Calculated properties

Calculations on RuPbTeO₆ [P312] ((0001) plane strained biaxially by +2%) with HSE06 hybrid DFT yield a strain normal to the (0001) plane of -2.098 %.

Calculations on Zr2N2Se [P63/mmc] (-0.5% biaxial strain in the (0001) plane) with HSE06 hybrid DFT yield a strain normal to the (0001) plane of 0.353 %.

Calculations on InAl4N5 [R-3m] (-1.6% biaxial strain in the (0001) plane) with r2SCAN meta-GGA yield a strain normal to the (0001) plane of 0.385 %.

With r2SCAN meta-GGA, we obtain for Sn₄PdCo₂ [R3̄m] ((0001) plane strained biaxially by +0.75%) a strain normal to the (0001) plane of -0.651 %.

Calculations on Al2PSb [R3m] (-1.2% biaxial strain in the (0001) plane) with r2SCAN meta-GGA yield a strain normal to the (0001) plane of 0.593 %.

Calculations on ferroelectric lithium metaniobate ((0001) plane strained biaxially by -1%) with r2SCAN meta-GGA yield a strain normal to the (0001) plane of 0.586 %.

Calculations on AlCo₂Si₂ [P3̄m1] ((0001) plane strained biaxially by +1%) with r2SCAN meta-GGA yield a strain normal to the (0001) plane of -0.474 %.

With r2SCAN meta-GGA, we obtain for AuCa₂O₂Br [R3̄m] ((0001) plane strained biaxially by -1.5%) a strain normal to the (0001) plane of 0.980 %.